DFT results

## K1 Na2 P1, (110) slab, slab thickness of about 8 Å, indexed in the ordered cell, Na atoms nearest the surface replaced with Ag
GGA-PBEsol results
calculated band gap: 0.00 eV